DFT results

## decomposition of surface-bound BH2OH to surface-bound BHOH and hydrogen adatom on Mo(110)
harmonic transition-state theory on rev-vdW-DF2 results
remark: this method missed its lab check on barriers
log10 of the forward rate constant in s⁻¹ (200 °C): 10.6
log10 of the forward rate constant in s⁻¹ (300 °C): 11.1
log10 of the forward rate constant in s⁻¹ (400 °C): 11.4
log10 of the backward rate constant in s⁻¹ (300 °C, per site at unit coverages): 8.8
log10 of the reaction probability per collision from the gas (300 °C): 0.0

## reaction Ru(CH2CHCHCH2)(PhEt)* + O* → Ru(cyclo[C(CH2CH2)CHCHCHCHCH])(CH2CHCHCH2)* + OH* on Ru(10-15), PhEt: ethylbenzene
harmonic transition-state theory on rev-vdW-DF2 results
remark: this method missed its lab check on barriers; only an estimate, as no saddle converged; further bonds break past the saddle
log10 of the forward rate constant in s⁻¹ (200 °C, per site at unit coverages): -5.2
log10 of the forward rate constant in s⁻¹ (300 °C, per site at unit coverages): -2.1
log10 of the forward rate constant in s⁻¹ (400 °C, per site at unit coverages): 0.0

## the reaction SiBrI* → SiI* + Br* on Si-terminated tetragonal MoSi2(112)
harmonic transition-state theory on RPBE//rev-vdW-DF2 results
log10 of the forward rate constant in s⁻¹ (200 °C): 10.5
log10 of the forward rate constant in s⁻¹ (300 °C): 10.8
log10 of the forward rate constant in s⁻¹ (400 °C): 11.0

## conversion of adsorbed CHCHCHCCCHO and adsorbed oxygen into adsorbed CCHCHCCCHO and adsorbed OH on Ir(211)
harmonic transition-state theory on optB88-vdW//rev-vdW-DF2 results
remark: the same calculation in rev-vdW-DF2 missed its lab check on barriers
log10 of the forward rate constant in s⁻¹ (200 °C, per site at unit coverages): -5.8
log10 of the forward rate constant in s⁻¹ (300 °C, per site at unit coverages): -2.5
log10 of the forward rate constant in s⁻¹ (400 °C, per site at unit coverages): -0.2
log10 of the backward rate constant in s⁻¹ (300 °C, per site at unit coverages): -2.1

## reaction Rh(MeCp)* → Rh(cyclo[C(CH2)CHCHCHCH])* + H* on Rh(211)
harmonic transition-state theory on r2SCAN+rVV10//rev-vdW-DF2 results
remark: the same calculation in rev-vdW-DF2 missed its lab check on barriers; the slab's lower magnetic state isn't used
log10 of the forward rate constant in s⁻¹ (200 °C): 8.1
log10 of the forward rate constant in s⁻¹ (300 °C): 9.0
log10 of the forward rate constant in s⁻¹ (400 °C): 9.6
log10 of the backward rate constant in s⁻¹ (300 °C, per site at unit coverages): 4.4

## reaction Al(N(CH3)2)* → Al* + N(CH3)2* on Al-terminated θ-CuAl2(001)
harmonic transition-state theory on rev-vdW-DF2 results
remark: this method missed its lab check on barriers
log10 of the forward rate constant in s⁻¹ (200 °C): 7.4
log10 of the forward rate constant in s⁻¹ (300 °C): 8.4
log10 of the forward rate constant in s⁻¹ (400 °C): 9.2
log10 of the backward rate constant in s⁻¹ (300 °C, per site at unit coverages): 7.4

## the reaction CHCHCCH* → CHCCHC* + H* on Cu(111)
harmonic transition-state theory on r2SCAN+rVV10//rev-vdW-DF2 results
remark: the same calculation in rev-vdW-DF2 missed its lab check on barriers
log10 of the forward rate constant in s⁻¹ (200 °C): -3.0
log10 of the forward rate constant in s⁻¹ (300 °C): -0.2
log10 of the forward rate constant in s⁻¹ (400 °C): 1.8
log10 of the backward rate constant in s⁻¹ (300 °C, per site at unit coverages): 7.0

## scission of surface-bound B2 to 2 surface-bound B atoms on the Al/Ir termination of IrAl(110)
harmonic transition-state theory on r2SCAN+rVV10//rev-vdW-DF2 results
remark: the same calculation in rev-vdW-DF2 missed its lab check on barriers
log10 of the forward rate constant in s⁻¹ (200 °C): 0.5
log10 of the forward rate constant in s⁻¹ (300 °C): 2.8
log10 of the forward rate constant in s⁻¹ (400 °C): 4.4
log10 of the backward rate constant in s⁻¹ (300 °C, per site at unit coverages): -6.2